Calculated properties

monoclinic CH10Cl3MnNO2 (space group P2_1/c, No. 14) by r²SCAN+U+rVV10 shifted to the HSE06 gap → refractive index at 589 nm (at 5° from a) 1.62, refractive index at 589 nm (nearly perpendicular to the ab plane) 1.65, refractive index at 589 nm (along b) 1.68
monoclinic TiCs2H4F10 (space group P2_1/c, No. 14) by r²SCAN shifted to the HSE06 gap → refractive index at 589 nm (at 6° from c) 1.44, refractive index at 589 nm (along b) 1.46, refractive index at 589 nm (nearly perpendicular to the bc plane) 1.48
trigonal CrHoTeO6 (space group P-31c, No. 163) by r²SCAN+U shifted to the HSE06 gap → refractive index at 589 nm (across c) 2.00, refractive index at 589 nm (along c) 1.91
monoclinic Nb2Te6I (space group P2_1/c, No. 14) by r²SCAN+rVV10 shifted to the HSE06 gap → refractive index at 589 nm (at 36° from a) 3.71, refractive index at 589 nm (along b) 4.11, refractive index at 589 nm (at 14° from c) 4.26